{"compound": "BaPt6B2", "space_group": "P6/mmm", "method": "DFT (r2SCAN)", "calculated band gap with spin-orbit coupling [eV]": 0.00}